| Crystal | Space group | Method | Remark | Result |
|---|---|---|---|---|
| La4AsN2Te2 | C2/m, no. 12 | r2SCAN+rVV10 | - | elastic constant C11 88.1 GPa; elastic constant C12 30.5 GPa; elastic constant C13 34.2 GPa; elastic constant C22 104 GPa; elastic constant C23 39.0 GPa; elastic constant C33 83.6 GPa |
| Ag4Cu3F10 | I4/mmm | DFT-r2SCAN | - | elastic constant C11 116 GPa; elastic constant C12 69.8 GPa; elastic constant C13 74.8 GPa; elastic constant C33 134 GPa; elastic constant C44 6.6 GPa; elastic constant C66 18.3 GPa |
| AgMgGe2O6 | C2/c, no. 15 | DFT-r2SCAN | elastically unstable | elastic constant C11 155 GPa; elastic constant C12 61.2 GPa; elastic constant C13 74.5 GPa; elastic constant C22 147 GPa; elastic constant C23 82.0 GPa; elastic constant C33 228 GPa |
| brannerite-type CuV2O6 | C2/m | DFT-r2SCAN | elastically unstable | elastic constant C11 145 GPa; elastic constant C12 77.0 GPa; elastic constant C13 33.5 GPa; elastic constant C22 238 GPa; elastic constant C23 74.6 GPa; elastic constant C33 93.3 GPa |
| MnAu6In | C2/m | DFT-r2SCAN | - | elastic constant C44 30.6 GPa; elastic constant C55 17.8 GPa; elastic constant C66 32.2 GPa; elastic constant C15 -10.5 GPa; elastic constant C25 -0.5 GPa; elastic constant C35 3.6 GPa |
| MoN2F5 | Immm, no. 71 | r2SCAN+U+rVV10 | - | elastic constant C11 175 GPa; elastic constant C12 6.4 GPa; elastic constant C13 5.0 GPa; elastic constant C22 15.3 GPa; elastic constant C23 3.3 GPa; elastic constant C33 18.2 GPa |
| C4H5ON2Br | P-1 | r2SCAN+rVV10 | - | elastic constant C44 2.8 GPa; elastic constant C55 10.0 GPa; elastic constant C66 8.1 GPa; elastic constant C14 -0.6 GPa; elastic constant C15 7.9 GPa; elastic constant C16 -2.9 GPa |
| Ba4AgAu3 | Pm, no. 6 | DFT-r2SCAN | - | elastic constant C11 44.0 GPa; elastic constant C12 27.0 GPa; elastic constant C13 17.6 GPa; elastic constant C22 47.4 GPa; elastic constant C23 29.5 GPa; elastic constant C33 44.9 GPa |
| K2Cd(SeCN)4·2H2O | C2/c, no. 15 | r2SCAN+rVV10 | - | elastic constant C44 5.2 GPa; elastic constant C55 4.6 GPa; elastic constant C66 9.5 GPa; elastic constant C15 -2.0 GPa; elastic constant C25 0.4 GPa; elastic constant C35 1.4 GPa |
| langasite-type Ca3Ga3NbSi2O14 | - | DFT-r2SCAN | - | elastic constant C11 159 GPa; elastic constant C12 76.8 GPa; elastic constant C13 77.8 GPa; elastic constant C33 226 GPa; elastic constant C44 30.1 GPa; elastic constant C14 0.9 GPa |
| Y3CP | Cmcm | DFT-r2SCAN | - | elastic constant C11 200 GPa; elastic constant C12 51.1 GPa; elastic constant C13 48.6 GPa; elastic constant C22 127 GPa; elastic constant C23 63.4 GPa; elastic constant C33 176 GPa |
| Ni3Cu | Imm2, no. 44 | DFT-r2SCAN | - | elastic constant C44 54.5 GPa; elastic constant C55 81.0 GPa; elastic constant C66 66.9 GPa |